First-principles data

Nb₆WIn in #200 by r²SCAN → volume per atom 18.1 Å3/atom
MnNi₁₅Zn₄ in #123 by r²SCAN → density of states at the Fermi level 0.65 per eV per atom
Tl4PoCl2 in I-42d by r²SCAN+rVV10 → avg. Bader charge (Tl) 0.53 e, avg. Bader charge (Po) -0.66 e, avg. Bader charge (Cl) -0.74 e
TaNiIr2 in P4/mmm by r²SCAN → V_zz(Ta) -7.46 ×10²¹ V/m², asymmetry parameter of the electric field gradient at Ta 0.00, Ta quadrupolar coupling constant C_Q (absolute value) 572 MHz, frequency of the uppermost Ta NQR line 123 MHz, V_zz(Ni) 0.09 ×10²¹ V/m², asymmetry parameter of the electric field gradient at Ni 0.00
SrCo(SeO4)2 in R-3 by r²SCAN+U → net spin moment 0.25 μB per atom
Cs₂Ga₂O(BO₃)₂ in #14 by r²SCAN → electron band mass 0.47 m_0
KNaCuBr₃ in #11 by r²SCAN+rVV10 → V_zz(K) 1.16 ×10²¹ V/m², asymmetry parameter of the electric field gradient at K 0.99, K quadrupolar coupling constant C_Q (absolute value) 1.69 MHz, frequency of the uppermost K NQR line 0.974 MHz, V_zz(Na) 0.165 ×10²¹ V/m², asymmetry parameter of the electric field gradient at Na 0.30
Li2AgGe in R-3m by r²SCAN → reflectance at 450 nm 27 %, reflectance at 550 nm 36 %, reflectance at 633 nm 63 %, reflectance at 650 nm 66 %
Mg₂FePtO₆ in #146 by r²SCAN+U → product of resistivity and electron mean free path along the least favourable axis 54.2 ×10⁻¹⁶ Ω m², charge-current spin polarization P_j 100 %
ScHfFeCu in #99 by r²SCAN → unscreened Drude ħω_p 4.99 eV, energy of the lowest plasmon mode 13.63 eV, solar energy absorption of an opaque layer 45 %, daylight transmission at 10 nm thickness 32 %, hyperbolic window width 0.00 eV, absorptive part ε_2 of the interband dielectric function averaged from 800 to 2500 nm 22
Ag6HfF12 in R-3 by r²SCAN → silver 4d occupation number per atom 9.7, occupied Ag 4d band center relative to the Fermi level -1.68 eV, hafnium 5d occupation number per atom 1.5, occupied Hf 5d band center relative to the Fermi level -5.59 eV, fluorine 2p occupation number per atom 5.6, occupied F 2p band center relative to the Fermi level -4.38 eV
Fe₂VBr₈ in #12 by r²SCAN+U+rVV10 → ΔE to next VB (same spin) 0.21 eV
FeCoNi4 in P21/m by r²SCAN → nearest-neighbour spacing d(Ni–Ni) 2.44 Å, Co–Ni nearest-neighbor distance 2.46 Å, Fe–Ni nearest-neighbor distance 2.46 Å
Pu₄C₂Cl₅ in #71 by r²SCAN → avg. Bader charge (Pu) 1.61 e, avg. Bader charge (C) -1.30 e, avg. Bader charge (Cl) -0.77 e
TbAg2Si2 in I4/mmm by r²SCAN → elastic stiffness C11 174 GPa, elastic stiffness C12 66.8 GPa, elastic stiffness C13 76.0 GPa, elastic stiffness C33 183 GPa, elastic stiffness C44 72.1 GPa, elastic stiffness C66 55.0 GPa
C4H14Cl2NO8Sm in P21 by HSE (remark: 4f levels left out) → theoretical band gap E_g 6.49 eV
Ag₃ZrS₄ in #215 by r²SCAN+rVV10 (remark: metallic, and in good metals electrons carry most of the heat) → bulk/shear modulus ratio 3.13, longitudinal wave velocity 3.05 km s⁻¹, transverse sound velocity 1.44 km s⁻¹, average sound velocity 1.62 km s⁻¹, Debye characteristic temperature 160 K, minimum phonon thermal conductivity 0.36 W/m·K
C₁₄H₁₃Cl₂NO₂S in #2 by r²SCAN+rVV10 → S quadrupolar coupling constant C_Q (absolute value) 7.49 MHz, frequency of the uppermost S NQR line 3.76 MHz
Na2CoGaO4 in R-3m by r²SCAN+U → electron effective mass in the ab plane 1.5 m_0
Hf₅In₃ in #123 by r²SCAN → enthalpy of formation -0.23 eV/atom
C₁₃H₁₆I₂N₄O in #2 by r²SCAN+rVV10 shifted to the HSE06 gap → static index of refraction (electronic only) 1.88, optical permittivity ε_opt 3.53, refractive index at a wavelength of 589 nm 1.98, Δn(λ → ∞) 0.330, birefringence at 589 nm 0.369, Abbe number (ν_d) 8.7
La₂Mg₆Sn₃ in #189 by r²SCAN → tin 5p occupation number per atom 3.8, occupied Sn 5p band center relative to the Fermi level -2.29 eV
MgPaI₆ in #12 by r²SCAN+rVV10 → electron band mass 9.70 m_0
KZn₂NpCl₈ in #148, 237Np Mössbauer spectrum by r²SCAN → δ(Np) relative to NpAl₂ 31 mm/s
ZrRh₂Si₂ in #139 by r²SCAN → bulk modulus K 203 GPa
CsThBr₅ in #15 by r²SCAN+rVV10 → Th quadrupolar coupling constant C_Q (absolute value) 3289 MHz, frequency of the uppermost Th NQR line 969 MHz
Fe₅Si in #65 by r²SCAN → Si magnetic moment -0.14 μ_B
FeIr₃Al₄ in #123 by r²SCAN → product of resistivity and electron mean free path along the least favourable axis 24.1 ×10⁻¹⁶ Ω m²
CrVO4-type ferric phosphate by r²SCAN+U → elastic stiffness C11 308 GPa, elastic stiffness C12 88.2 GPa, elastic stiffness C13 76.3 GPa, elastic stiffness C22 175 GPa, elastic stiffness C23 46.8 GPa, elastic stiffness C33 158 GPa
Hf₂Ta₂Pd in #139 by r²SCAN → bulk modulus K 163 GPa
SrCu₂Zn₃ in #63 by r²SCAN (remark: metallic, and in good metals electrons carry most of the heat) → bulk/shear modulus ratio 2.39, longitudinal wave velocity 4.15 km s⁻¹, transverse sound velocity 2.15 km s⁻¹, average sound velocity 2.41 km s⁻¹, Debye characteristic temperature 275 K, minimum phonon thermal conductivity 0.69 W/m·K
K₂Na₂HgP₂ in #166 by r²SCAN+rVV10 → volume per atom 30.5 Å3/atom